DFT results

Pt2V3Nb3 (10-10) surface (R32), 4.0 Å thin film / DFT-PBEsol / surface energy: 2.77 J/m²
In3Al2N3As2 (Cm), neutral F interstitial, 30-atom cell / DFT-PBEsol / density of states within about 0.4 eV of the Fermi level: 0.071 states/eV per atom
ZrSc2BaO6 (Pmn2_1), yttrium-for-barium substitution (Y_Ba), 1 of 4 replaced / DFT-r2SCAN / net spin moment of the cell: 1 μB / largest spin moment on one atom: 0.246 μB
ZnC2O4 (zinc oxalate) (P2_1/c), gallium-for-zinc substitution (Ga_Zn), 1 of 6 replaced / r2SCAN+D3(BJ)-ATM / net spin moment of the cell: 1 μB / largest spin moment on one atom: 0.070 μB